DFT results

According to DFT-PBE, Ta$_{6}$V$_{2}$O$_{11}$ (P$\bar{3}$m1, No. 164) has a density of 9.56 g/cm³, an energy above competing phases of 100 meV/atom and a cohesive energy of 7.16 eV/atom.

At the r2SCAN+rVV10 level, tin(II) sulfide (Ama2, No. 40) shows a density of 5.13 g/cm³, an energy above competing phases of 19 meV/atom and a cohesive energy of 3.77 eV/atom. In the lab, SnS (Pnma) shows a density of 5.08 g/cm³ (288 to 298 K) and a cohesive energy of 682 kJ/mol, or 3.53 eV per atom (heats of formation).

According to r2SCAN+rVV10, Cs$_{2}$CdCrCl$_{6}$ (P4/mmm, No. 123) has a density of 3.99 g/cm³, a cohesive energy of 3.31 eV/atom and a states at Fermi level of 0.195 per eV per atom.

According to DFT-r2SCAN, KOsO$_{2}$(OH)$_{2}$ (P2$_{1}$, No. 4) has a density of 5.93 g/cm³, an energy above competing phases of 99 meV/atom and a cohesive energy of 4.34 eV/atom.